{"compound": "Au3CuSn4", "space_group": "C2/m", "system": "-3% biaxial strain in the (001) plane, other dimensions held", "method": "PET-OMAD-S (machine-learned potential)", "energy relative to the unstrained cell [meV/atom]": 24.94, "mean in-plane stress, positive in tension [GPa]": -6.757}
{"compound": "cubic SnTiSr2O6", "space_group": "Fm-3m", "system": "-2% biaxial strain in the (001) plane", "method": "PET-MAD-S 1.6 (machine-learned potential)", "energy relative to the unstrained cell [meV/atom]": 12.38, "mean in-plane stress, positive in tension [GPa]": -8.138}